* Li3CaSi8 (space group P-3m1): r²SCAN net magnetic moment μ 0.00 μB per atom
* PbBiSbTe (space group R3m, no. 160): r²SCAN net magnetic moment μ 0.00 μB per atom